Σ57 (227)[1-10] symmetric tilt grain boundary in CsCl-type RuAl by PBEsol + Landauer transport (remark: the same calculation in r2SCAN missed its lab check on pure metals' clean boundaries) -> RA product 0.863 fΩ m², average electron reflection coefficient 53.4 %, Landauer–Büttiker conductance per unit area 0.6188 ×10¹⁵ S/m²
NiAl(110)/H/NiAl(110) sandwich (CsCl-type NiAl, 6.9 H atoms per nm²), layers listed bottom to top, close-packed directions aligned by PBEsol + Landauer transport (remark: the same calculation in r2SCAN missed its lab check on sharp joins of pure metals; an idealized interface; a lower structure may exist) -> RA product 0.380 fΩ m², average electron reflection coefficient 28.2 %, Landauer–Büttiker conductance per unit area 0.7408 ×10¹⁵ S/m²